compound & symmetry & system & functional & remark & total magnetic moment per atom [μ_B/atom] \\
\hline
Rh$_{4}$CoGa$_{5}$ & P4/mmm & - & r2SCAN & - & 0.11 \\
TaCo$_{4}$Al$_{3}$(100) slab & I4/mmm & 6.1 Å film & r2SCAN+rVV10 & - & 0.34 \\
Fe$_{9}$Se$_{7}$S & F$\bar{4}$3m & - & HSE06 & doubtful & 1.42 \\
Fe$_{2}$Ir$_{3}$(10$\bar{1}$1) slab & R$\bar{3}$m & 6.9 Å film & PBEsol & - & 1.04 \\